Computed values

Crystal; Symmetry; Case; Method; Remark; Result
Se2S; P2_1, monoclinic; -; r²SCAN+D3(BJ); -; atomic volume 26.9 Å³/atom
Mg2Ge3ZnS6; P2/m, monoclinic; P = 3 GPa; r2SCAN; -; "first-shell S bond distance (max.) 2.628 Å; volume change -3.617 %"
Ba2MgS2Br2; I4/mmm, tetragonal; +3.6% (001) biaxial strain; MS-PBEl; -; "energy relative to the unstrained structure 17.18 meV/atom; average in-plane stress (tensile positive) 2.418 GPa"
In3GaAs3P; P4/mmm, tetragonal; +1.2% (001) biaxial strain; PBEsol; -; "N(E) within ~0.2 eV of E_F 0.555 states/eV per atom; energy relative to the unstrained structure 3.130 meV/atom; average in-plane stress (tensile positive) 2.017 GPa"
Bi2TeO6; Cmce, orthorhombic; uniaxial strain ε = -1% along [010]; DD-r²SCANH; -; calculated energy gap 3.17 eV
Mg2ZnSnO4 (magnesium zinc tin oxide); C2/m, monoclinic; -; r2SCAN; -; calculated energy gap 0.87 eV
TiRuPt2Si5 (titanium ruthenium platinum silicide); P3m1, trigonal; -; MS2; doubtful: it includes the strain energy of another functional's geometry; E_f -0.38 eV/atom
Sr-Mg-Ag compound SrMg2Ag4; I4/mmm, tetragonal; uniaxial strain ε = +2% along [110]; LDA; doubtful; N(E) within ~0.2 eV of E_F 0.335 states/eV per atom